[r2SCAN+rVV10] a-Si3N4 with an areal density of 4.3 per nm² for NH2 and 4.3 per nm² for NH, methoxytrimethylsilane adsorbed, lateral cell area: 1.16 nm² (remark: one patch of a glass that a learned potential made; the slab has a lower form): adsorption-induced dipole moment per cell, positive if its positive end points away from the surface = 0.12 e Å, vibrational zero-point term in the adsorption energy = 0.04 eV, ΔS_ads^harm at 250 °C, 1 bar = -177 J/(mol K)
[r2SCAN+rVV10] bare C54 TiSi2(001) surface, tricarbonyl(trimethylenemethane)ruthenium adsorbed, lateral cell area: 1.57 nm² (remark: the slab has a lower form): adsorption-induced dipole moment per cell, positive if its positive end points away from the surface = -0.34 e Å, work function change upon adsorption = 0.38 eV, vibrational zero-point term in the adsorption energy = -0.04 eV, ΔS_ads^harm at 250 °C, 1 bar = -246 J/(mol K)
[r2SCAN+rVV10] a-HfO2 (6.7 OH/nm²), H2O adsorbed on a full inhibitor layer of pyrrole (bound by pyrrole + OH* → C4H4N* + H2O; 3.3 per nm²), lateral cell area: 1.19 nm² (remark: one patch of a glass that a learned potential made): adsorption-induced dipole moment per cell, positive if its positive end points away from the surface = 0.25 e Å, vibrational zero-point term in the adsorption energy = 0.11 eV, ΔS_ads^harm at 250 °C, 1 bar = -151 J/(mol K)
[r2SCAN+rVV10] model native oxide of Cu: Cu2O(100), bridging OH coverage 5.6 per nm², tricarbonyl(trimethylenemethane)ruthenium adsorbed, lateral cell area: 1.43 nm²: adsorption-induced dipole moment per cell, positive if its positive end points away from the surface = 0.12 e Å, vibrational zero-point term in the adsorption energy = 0.01 eV, ΔS_ads^harm at 250 °C, 1 bar = -172 J/(mol K)
[r2SCAN+rVV10] pristine (100) surface of TiN, diethyl disulfide adsorbed, lateral cell area: 1.16 nm²: adsorption-induced dipole moment per cell, positive if its positive end points away from the surface = 0.22 e Å, work function change upon adsorption = -0.35 eV, vibrational zero-point term in the adsorption energy = 0.00 eV, ΔS_ads^harm at 250 °C, 1 bar = -175 J/(mol K)
[r2SCAN+rVV10] a-Al2O3 (7.2 OH/nm²), SiH2Cl2 adsorbed, lateral cell area: 1.11 nm² (remark: includes a surface proton's move; one patch of a glass that a learned potential made; the slab has a lower form): adsorption-induced dipole moment per cell, positive if its positive end points away from the surface = -0.28 e Å, vibrational zero-point term in the adsorption energy = 0.09 eV, ΔS_ads^harm at 250 °C, 1 bar = -179 J/(mol K)
[r2SCAN+rVV10] clean Si(100)-p(2×2) with buckled dimers, SiHCl3 adsorbed, lateral cell area: 1.18 nm²: adsorption-induced dipole moment per cell, positive if its positive end points away from the surface = 0.18 e Å, vibrational zero-point term in the adsorption energy = 0.01 eV, ΔS_ads^harm at 250 °C, 1 bar = -148 J/(mol K)
[r2SCAN+rVV10] clean molybdenum (110) surface, benzoic acid adsorbed, lateral cell area: 1.12 nm²: adsorption-induced dipole moment per cell, positive if its positive end points away from the surface = 0.45 e Å, work function change upon adsorption = -0.78 eV, vibrational zero-point term in the adsorption energy = -0.14 eV, ΔS_ads^harm at 250 °C, 1 bar = -226 J/(mol K)
[r2SCAN+rVV10] bare Cu(111), (dimethylamino)dimethyl(octyl)silane adsorbed, 1.48 nm² cell (remark: crowded by its periodic images): adsorption-induced dipole moment per cell, positive if its positive end points away from the surface = 0.91 e Å, work function change upon adsorption = -1.11 eV, vibrational zero-point term in the adsorption energy = -0.05 eV, ΔS_ads^harm at 250 °C, 1 bar = -243 J/(mol K)
[r2SCAN+rVV10] clean tungsten (110) surface, diethyl sulfide adsorbed, lateral cell area: 1.13 nm²: adsorption-induced dipole moment per cell, positive if its positive end points away from the surface = 0.78 e Å, work function change upon adsorption = -1.26 eV, vibrational zero-point term in the adsorption energy = 0.00 eV, ΔS_ads^harm at 250 °C, 1 bar = -176 J/(mol K)
[r2SCAN+rVV10] AlN(0001), with NH2 on three in four of the top Al atoms and NH3 on the rest, pyridine adsorbed, 1.00 nm² cell (remark: the polar slab has an unscreened field): adsorption-induced dipole moment per cell, positive if its positive end points away from the surface = -0.06 e Å, vibrational zero-point term in the adsorption energy = 0.02 eV, ΔS_ads^harm at 250 °C, 1 bar = -146 J/(mol K)
[r2SCAN+rVV10] a-SiO2 (4.1 OH/nm²), butanethiol adsorbed, lateral cell area: 1.45 nm² (remark: one patch of a glass that a learned potential made; the slab has a lower form): adsorption-induced dipole moment per cell, positive if its positive end points away from the surface = 0.12 e Å, vibrational zero-point term in the adsorption energy = 0.04 eV, ΔS_ads^harm at 250 °C, 1 bar = -177 J/(mol K)
[r2SCAN+rVV10] amorphous WO3 with 4.1 OH per nm² (a model of tungsten's native oxide), carrying the product of O-H* + MoO2Cl2 → O-MoO2Cl* + HCl, H2 adsorbed, lateral cell area: 1.46 nm² (remark: one patch of a glass that a learned potential made; the precursor's own reaction is doubtful): adsorption-induced dipole moment per cell, positive if its positive end points away from the surface = 0.01 e Å, vibrational zero-point term in the adsorption energy = 0.03 eV, ΔS_ads^harm at 250 °C, 1 bar = -54 J/(mol K)
[r2SCAN+rVV10] a-Ta2O5 (4.7 OH/nm²), acetylacetone (enol) adsorbed, lateral cell area: 1.27 nm² (remark: one patch of a glass that a learned potential made; the slab has a lower form): adsorption-induced dipole moment per cell, positive if its positive end points away from the surface = 0.07 e Å, vibrational zero-point term in the adsorption energy = 0.07 eV, ΔS_ads^harm at 250 °C, 1 bar = -208 J/(mol K)
[r2SCAN+rVV10] clean ruthenium (10-10) surface, HfCl4 adsorbed, lateral cell area: 0.92 nm² (remark: r2SCAN+rVV10's magnetism here may be an artefact): adsorption-induced dipole moment per cell, positive if its positive end points away from the surface = -0.01 e Å, work function change upon adsorption = 0.03 eV, vibrational zero-point term in the adsorption energy = 0.02 eV, ΔS_ads^harm at 250 °C, 1 bar = -185 J/(mol K)
[r2SCAN+rVV10] native oxide of molybdenum, modeled as amorphous MoO3 with 4.1 OH per nm², tetraisopropoxohafnium adsorbed, lateral cell area: 1.46 nm² (remark: includes a rearrangement of the surface; one patch of a glass that a learned potential made): adsorption-induced dipole moment per cell, positive if its positive end points away from the surface = 0.38 e Å, vibrational zero-point term in the adsorption energy = 0.10 eV, ΔS_ads^harm at 250 °C, 1 bar = -266 J/(mol K)
[r2SCAN+rVV10] bare WC(0001), ending in W, MoCl5 adsorbed, 0.88 nm² cell (remark: a lower, reacted state exists; the adsorbed molecule has a nearly broken bond): adsorption-induced dipole moment per cell, positive if its positive end points away from the surface = -0.18 e Å, work function change upon adsorption = 0.35 eV, vibrational zero-point term in the adsorption energy = 0.03 eV, ΔS_ads^harm at 250 °C, 1 bar = -208 J/(mol K)
[r2SCAN+rVV10] bare Pt(111), acetylacetone (enol) adsorbed, 1.07 nm² cell (remark: its electronic state is in doubt): adsorption-induced dipole moment per cell, positive if its positive end points away from the surface = 0.56 e Å, work function change upon adsorption = -0.95 eV, vibrational zero-point term in the adsorption energy = -0.01 eV, ΔS_ads^harm at 250 °C, 1 bar = -216 J/(mol K)
[r2SCAN+rVV10] amorphous Si2N2O (1.7 NH2/nm², 3.4 OH/nm², 3.4 NH/nm²), SnCl4 adsorbed, lateral cell area: 1.18 nm² (remark: one patch of a glass that a learned potential made; the slab has a lower form): adsorption-induced dipole moment per cell, positive if its positive end points away from the surface = -0.93 e Å, vibrational zero-point term in the adsorption energy = 0.10 eV, ΔS_ads^harm at 250 °C, 1 bar = -200 J/(mol K)
[r2SCAN+rVV10] m-ZrO2(-111) hydroxylated with 4.5 bridging OH nm⁻², H2 adsorbed on a full inhibitor layer of 3-hexyne (bound by hexyne + H* → C6H11*; 3.0 per nm²), lateral cell area: 1.33 nm²: adsorption-induced dipole moment per cell, positive if its positive end points away from the surface = 0.03 e Å, vibrational zero-point term in the adsorption energy = 0.12 eV, ΔS_ads^harm at 250 °C, 1 bar = -106 J/(mol K)